Computed values

Si(100)-(2×1), with one H on each dimer atom, one impact of a neutral 50 eV Ar atom, incident at 55° from the normal, on a line that passes 1.74 Å from H 1.4 Å above the top and 0.54 Å from H 1.4 Å above the top, slab at 0 K, depths below the host's highest atom, negative above it by r2SCAN molecular dynamics (remark: one trajectory, not a mean) -> instantaneous separation r between the projectile and its nearest neighbour at 26.1 fs 1.85 angstrom, instantaneous separation r between the projectile and its nearest neighbour at 30.4 fs 1.75 angstrom, instantaneous separation r between the projectile and its nearest neighbour at 38.3 fs 1.59 angstrom, instantaneous separation r between the projectile and its nearest neighbour at 55.4 fs 2.37 angstrom, instantaneous separation r between the projectile and its nearest neighbour at 87.4 fs 2.16 angstrom, instantaneous separation r between the projectile and its nearest neighbour at 134.7 fs 2.56 angstrom